We ran HSE06 on a vacancy of O next to a vacancy of O in monoclinic ZrO2 (P21/c) (charge +1, spin 1/2, on the O site with 4 Zr at a mean 2.21 Å and the O site with 3 Zr at a mean 2.09 Å, about C1 symmetry, nucleus: Zr with 6 O at 2.03 to 2.26 Å, with the most spin) (remark: hardly checked against measurements for such a metal; much of the isotropic part may be the PAW potential's error; the isotropic part is numerically unsure by about 3 MHz; the orbital term is left out, and may be large; the isotropic part lacks core polarization) and found that its isotropic ⁹¹Zr hyperfine coupling a is -69.6 MHz. We ran DD-PBE0 on HSE06 geometries on a Cu substitutional on Hf (Cu_Hf) in HfZrO4 (Pc) (polar orthorhombic phase, Hf and Zr in alternate (001) planes, charge -2, spin 1/2, about C1 symmetry, nucleus: Zr with 7 O at 2.02 to 2.37 Å, 3.62 Å from the atom with the most spin) (remark: hardly checked against measurements for such a metal; the isotropic part is numerically unsure by about 3 MHz; the isotropic part lacks core polarization) and found that its isotropic ⁹¹Zr hyperfine coupling a is -1.53 MHz.